[linear response in r²SCAN] Ti4CP3 (P-3m1), spin-orbit: if heavy: electron-phonon coupling strength = 0.29